Simulation summary

[PBEsol] Hf2ZrNbN4 (space group P4/mmm, #123), neutral Nb-on-Zr antisite, 32 atoms/cell: DOS within ~0.4 eV of E_F = 0.377 states/eV per atom
[PBEsol] Sc4Pt2AgCu (space group R-3m, #166): DOS within ~0.4 eV of E_F = 0.702 states/eV per atom
[r2SCAN+SOC] ordered Ge0.4Si0.6C (space group Imm2, #44), neutral C-on-Ge antisite (next to 2 C), 50 atoms/cell: DOS within ~0.4 eV of E_F = 0.068 states/eV per atom
[r2SCAN+SOC] ordered Ta0.5Nb0.5Sn2 (space group I4/mcm, #140), Pb replacing Sn, 1/16 substitution: DOS within ~0.4 eV of E_F = 0.525 states/eV per atom
[r2SCAN+D3(BJ)-ATM+SOC] bcc vanadium, substitutional Bi, 1/32 substitution: DOS within ~0.4 eV of E_F = 1.373 states/eV per atom
[rMS-RPBEl] Ti2CF2 MXene: DOS within ~0.4 eV of E_F = 0.334 states/eV per atom
[HSE06] TiNb2Pt (space group P42/mmc, #131), W replacing Ti, 1/8 substitution: DOS within ~0.4 eV of E_F = 0.618 states/eV per atom
[SCAN] C15 Laves phase TaV2: DOS within ~0.4 eV of E_F = 1.299 states/eV per atom